First-principles data

Q: What does r2SCAN shifted to the HSE06 gap + spin-orbit coupling give for monoclinic thallium bismuth sulfide (Tl5BiS4) (C2/m)?
A: The 589 nm index of refraction with vibration direction approximately normal to (100) is 4.24, the n (E ∥ b, λ = 589 nm) is 4.57 and the n (λ = 589 nm, E at 7° to c) is 4.62.